Formula	Space group	System	Functional	Energy relative to the unstrained cell [meV/atom]	Uniaxial stress, positive in tension [GPa]
CdIn2GeSbAs3	Cm	-1.5% uniaxial strain along [010]	r2SCAN meta-GGA	1.414	-1.023